First-principles data

We ran rev-vdW-DF2 on a free-standing 2D crystal of BN (boron nitride) (space group Fmm2) (thickness of 3 layers) and found that its conduction band minimum below the vacuum level is 2.09 eV. As measured, BN (cubic, F-43m) has an electron affinity of -0.3 eV.
When a (100) slab of Zn5S3SeTe (space group Imm2) (3.9 Å thick) is calculated with DFT (PBEsol), the surface energy per unit area is 0.35 J/m2.